DFT results

PdCo₃Si₄ (space group R3, rhombohedral) by r2SCAN (remark: doubtful: it includes the strain energy of another functional's geometry) => formation energy -0.4 eV atom⁻¹
HgZn₂SeTe₂ (space group P3m1, trigonal) by SevenNet-0 (machine-learned potential) => formation energy -0.4 eV atom⁻¹
MoZrCN (space group R3m, rhombohedral) by revPBE (remark: doubtful: it includes the strain energy of another functional's geometry) => formation energy -0.8 eV atom⁻¹
GaInLu₂O₆ (space group P3̄m1, trigonal) by SevenNet-l3i5 (machine-learned potential) => formation energy -2.4 eV atom⁻¹
trinickel silicide (space group Pm3̄m, cubic) by MACE-MPA-0 (machine-learned potential) => formation energy -0.4 eV atom⁻¹; vs expt.: formation enthalpy = -149.1 kJ/mol (298 K)
GaCsF₄ (space group I4̄m2, tetragonal) by LDA => formation energy -2.9 eV atom⁻¹
AuPdLi₂ (space group Fm3̄m, cubic) by rVV10 => formation energy -0.5 eV atom⁻¹
6H-ZnS (space group P63mc), started as P63mc (form 2) by PET-OMat-S (machine-learned potential) => formation energy -0.8 eV atom⁻¹; vs expt.: ZnS (F-43m): formation enthalpy = -205.98 kJ/mol (298 K, more stable of two crystalline forms)
Al₄CoPt (space group I422, tetragonal) by PBE => formation energy -0.5 eV atom⁻¹
LiBSe₂ (space group Cm, monoclinic) by AM05 (remark: doubtful: it relaxed to a cell whose proportions differ from the given one's by over 8%) => formation energy -0.4 eV atom⁻¹
GeSb2S4 (space group R3m) by rev-vdW-DF2 (remark: doubtful: the reference from which the result counts may be unsound) => formation energy -0.3 eV atom⁻¹
copper indium selenide (space group P4̄m2, tetragonal) by LDA (remark: doubtful: it includes the strain energy of another functional's geometry) => formation energy -0.4 eV atom⁻¹; vs expt.: CuInSe2 (I-42d): formation enthalpy = -200 kJ/mol, or -0.52 eV/atom
Li5Cr2Ni5O12 (space group C2) by PBE+U => formation energy -1.8 eV atom⁻¹
Re₂Sn₂S₇Se (space group P3m1, trigonal) by PBE+D3(BJ) => formation energy -0.3 eV atom⁻¹
ZrAl₄MgN₆ (space group Cm, monoclinic) by PET-OMAD-S (machine-learned potential) => formation energy -1.4 eV atom⁻¹
V₃WSeTe₇ (space group Pm, monoclinic) by r2SCAN+rVV10 => formation energy -0.3 eV atom⁻¹
FeKSe₂O₈ (space group P321, trigonal) by PBE+U => formation energy -1.4 eV atom⁻¹
ZnSnSeTe (space group P3m1, trigonal) by PET-MAD-S 1.6 (machine-learned potential) => formation energy -0.4 eV atom⁻¹
Ga₂TeSe (space group P3m1, trigonal) by LDA => formation energy -0.4 eV atom⁻¹
LuNbO4 (space group P21) by SCAN => formation energy -3.4 eV atom⁻¹
GeSiC₂ (space group P4̄m2, tetragonal) by r2SCAN+rVV10 => formation energy 0.0 eV atom⁻¹
Ni2Si3 (space group P-3m1) by PBE => formation energy -0.2 eV atom⁻¹
Fe₂V₈Y₉Ge₁₀ (space group Immm, orthorhombic) by PBE => formation energy -0.5 eV atom⁻¹
TiZrPbSrO₆ (space group I4̄, tetragonal) by LDA => formation energy -3.2 eV atom⁻¹